Compound; Case; Theory; Remark; Lower limit of log10 of the uptake rate on Cu(111) over that on SiO2 (150 °C); Lower limit of log10 of the uptake rate on Cu(111) over that on SiO2 (250 °C); Lower limit of log10 of the uptake rate on Cu(111) over that on SiO2 (350 °C); Upper limit of log10 of the uptake rate on Cu(111) over that on SiO2 (150 °C); Upper limit of log10 of the uptake rate on Cu(111) over that on SiO2 (250 °C); Upper limit of log10 of the uptake rate on Cu(111) over that on SiO2 (350 °C)
clean Cu(111) compared with amorphous SiO2 with an OH density of 4.1 nm⁻²; "initial uptake of methoxo(methyl)bis(methylcyclopentadienyl)hafnium after the inhibitor trimethoxy(propyl)silane (100 Pa; a full layer wherever it stays), precursor at 10 Pa"; transition-state theory on r2SCAN+rVV10 (no better than guessing on published processes); "this method missed its lab check on sticking probabilities; first steps on ideal surfaces, not a film's selectivity; one patch of a glass that a learned potential made; the limits are for a further step that takes 1 s or no time; the reference surface relaxed to a lower form; the slab has a lower form; this approach missed its lab check on selectivity; uptake on Cu(111) may be too high"; -5.2; -5.1; -4.3; 0.0; -0.1; 0.0